DFT results

CoRh₄Pt intermetallic (P4/mmm) | r2SCAN | density of states at the Fermi level: 1.41 per eV per atom
Sr₂Cu₂Ga intermetallic (C2/c) | r2SCAN | small-sphere absorption in water over the 400–700 nm range: 33 μm²/μm³ | small-sphere absorption in water over the 700–1350 nm range: 5.0 μm²/μm³
ScZrRh intermetallic (Cmcm) | r2SCAN | Sc-3d N(E_F) per eV per Sc atom: 0.46 | Zr-4d N(E_F) per eV per Zr atom: 0.88 | Rh-4d N(E_F) per eV per Rh atom: 0.34
manganese indium bromide MnIn₂Br₄ (Fddd) | r2SCAN+U+rVV10 | magnetic moment: 0.00 μB/atom
potassium manganese uranium selenide K₃Mn₂USe₆ (C2/m) | r2SCAN+rVV10 | formation enthalpy: -1.31 eV atom⁻¹
Y₁₀Ge₃Bi₃ (P-62m) | r2SCAN | L* (CIELAB colour): 71 | CIE a*: 5 | yellowness (b*): -2 | CIELAB chroma: 5
BaPb3Te4 (Cmmm) | r2SCAN+rVV10 | formation enthalpy: -0.87 eV atom⁻¹
scandium chromium boride ScCr₂B₆ (P6/mmm) | r2SCAN | free-carrier plasma frequency: 2.96 eV | rms Fermi velocity ⟨v_F²⟩^(1/2): 3.73 ×10⁵ m/s | figure of merit ρ_0λ: 23.7 ×10⁻¹⁶ Ω m² | lowest free-carrier plasma energy: 2.87 eV | maximum plasma energy ħω_p: 3.01 eV | figure of merit ρλ along the optimal transport axis: 23.7 ×10⁻¹⁶ Ω m²
iron zinc boride Fe₅Zn₂B₂ (Cmce) | r2SCAN | ρ × λ (worst axis): 22.3 ×10⁻¹⁶ Ω m² | spin polarization of the current: 63 %
ScZrPd intermetallic (P4mm) | r2SCAN | L* (CIELAB colour): 81 | CIE a*: -1 | yellowness (b*): 11 | CIELAB chroma: 11
MnSiTe₃ (R-3) | r2SCAN+rVV10 | elastic stiffness C15: -2.1 GPa
SrCa₂LaIn₄ intermetallic (R-3m) | r2SCAN | Bader partial charge averaged over Sr sites: 1.25 e | Bader partial charge averaged over Ca sites: 1.32 e | Bader partial charge averaged over La sites: 1.22 e | Bader partial charge averaged over In sites: -1.28 e